First-principles data

monoclinic C10H12O4 (space group No. 14) / r2SCAN+rVV10 shifted to the HSE06 gap / static refractive index n(0) 1.61 / high-frequency dielectric constant 2.60 / real refractive index (589 nm) 1.63 / optical birefringence (λ → ∞) 0.163 / birefringence at 589 nm 0.172 / Abbe's number 67
monoclinic AgScF4 (silver scandium fluoride) (space group No. 14) / r2SCAN shifted to the HSE06 gap / static refractive index n(0) 1.58 / high-frequency dielectric constant 2.50 / real refractive index (589 nm) 1.59 / optical birefringence (λ → ∞) 0.055 / birefringence at 589 nm 0.059 / Abbe's number 57
tetragonal InNS2Th (space group No. 129) / r2SCAN shifted to the HSE06 gap / static refractive index n(0) 2.75 / high-frequency dielectric constant 7.55 / real refractive index (589 nm) 2.99 / optical birefringence (λ → ∞) 0.180 / birefringence at 589 nm 0.456 / direct-transition absorption onset at α = 1 × 10⁴ cm⁻¹ 1.77 eV
BiScS3 (space group P21/m) / r2SCAN+rVV10 shifted to the HSE06 gap / static refractive index n(0) 2.83 / high-frequency dielectric constant 8.02 / real refractive index (589 nm) 3.20 / optical birefringence (λ → ∞) 0.233 / birefringence at 589 nm 0.379 / direct-transition absorption onset at α = 1 × 10⁴ cm⁻¹ 2.28 eV